Calculations on a Ga atom (bonded to 4 O at 1.85 to 1.90 Å) in amorphous In-Ga oxide (In:Ga = 1:1) (defect-free, quenched sample 6) with HSE06 on r²SCAN geometries (remark: such values missed their lab check; a learned potential made the glass) yield a quadrupole coupling C_Q of ⁷¹Ga of -15.0 MHz.
With TASK, we obtain for the hydrogen interstitial (H_i) in the vicinity of the Si(001)–SiO2 interface (structural model 2) (0.1 Å into Si from interface 1, 2 Si bonds at q = +1, 1 Si bonds at q = -1) (remark: one site in one model; shallow levels aren't counted; includes a wider rearrangement of the stack; its rebonding leaves an atom further out short of a bond; its depth differs with its charge) a stable charge with the Fermi level at the VBM of Si of 1 e and a stable charge with the Fermi level at the CBM of Si of -1 e.
With RPBE, we obtain for diffusion of the pair of substitutional Ru and a vacancy on Ni sites along the Σ3 (111)[1-10] symmetric tilt grain boundary in CsCl-type NiAl (remark: not checked against measurements) a segregation energy from the same defect in bulk NiAl (negative if bound) of -0.26 eV.
With harmonic transition-state theory on r²SCAN+rVV10//rev-vdW-DF2, we obtain for the reaction Mo(CH2CHCHCH2)3* → Mo(CH2CHCHCH2)2* + CH2CHCHCH2* on Mo(110) precovered with 1.7 CH2CHCHCH2 per nm² (1.75 nm² cell) (remark: the same calculation in rev-vdW-DF2 missed its lab check on clean surfaces' barriers; the barrier may be far too high, as the path may not begin at the reactant's lowest pose; a lower path, on which other bonds change too, may exist; only an estimate, as no saddle converged; may be too fast, as any rise to the separated fragments isn't counted) a log10 of the forward rate constant in s⁻¹ (200 °C) of -12.8, a log10 of the forward rate constant in s⁻¹ (300 °C) of -8.1 and a log10 of the forward rate constant in s⁻¹ (400 °C) of -4.8.
Calculations on the reaction AlCl3* → AlCl2* + Cl* on Al-terminated γ-TiAl(110) precovered with 6.6 I per nm² (lateral cell area: 1.37 nm²) with rev-vdW-DF2 (remark: the barrier may be far too high, as the path may not begin at the reactant's lowest pose; the surface itself rearranges; may include a further rebuilding of the surface) yield a Al-Cl distance in the transition state (breaking bond) of 2.41 Å, a magnitude of the transition state's imaginary frequency (rigid slab) of 42 cm-1, a net Bader charge on the adsorbate in the transition state of -0.17 e and a zero-point correction to the forward barrier of -0.01 eV.
Calculations on Sr-doped antipolar orthorhombic Pbca ZrO2 with 6.25% Sr on the cation sites and 3.12% charge-compensating O vacancies on the O sites (polar-phase (001) in-plane lattice, ε_∥ = 0%, this phase in its lowest-energy epitaxial orientation, single quasirandom Zr30Sr2O62 supercell) with r2SCAN (remark: not checked against measurements) yield an energy relative to the polar Pca21 film of -20.8 meV per formula unit.
With ωB97M-V/C-PCM//B3LYP-D4, we obtain for the aqueous cleavage of the Si-Ge bond of SiH2(OH)-Ge(SiH3)3 (a cluster model of SiGe) by HF2⁻ (3 further explicit waters, etchant at 1 mol/L, associative path) (remark: this method missed its lab check; no saddle was found, so a constrained structure stands in for it) a Gibbs energy of the first transition state relative to the separated reactants (Si-F forms, 25 °C) of 40.1 kJ/mol.
Calculations on an O atom (neighbours Ga at 1.82 Å (which has 4 O), Ga at 1.86 Å (3 O), Zn at 1.95 Å (3 O); 2.93 Å from the defect) at an O vacancy (charge 0; the missing O was bonded to 3 Ga; nearest metals Ga at 1.4 Å, Ga at 1.6 Å, Ga at 2.6 Å, Ga at 3.3 Å and Ga at 3.3 Å) in a-Ga-Zn-O (cation ratio Ga:Zn = 5:1) with LAK with a full core hole on r²SCAN geometries (remark: such values missed their lab check; a learned potential made the glass; includes a lasting rearrangement of the glass) yield a shift of the onset of the O K-edge absorption (relative to the same atom without the defect) of -0.27 eV and a shift of the centroid of the O K-edge absorption (relative to the same atom without the defect) of 0.23 eV.